DFT results

Cu2PdSnSe4 (space group I-42m) by r2SCAN => wavelength (dip in reflectance) 520 nm, reflectance (dip in reflectance) 18 %
LaScIrO6 (space group P-31c) by r2SCAN => largest spin moment within a sphere 1.16 μB